Computed values

TiVRe10N6 [P3m1] by DFT-r2SCAN → magnetic moment 0.00 μB/atom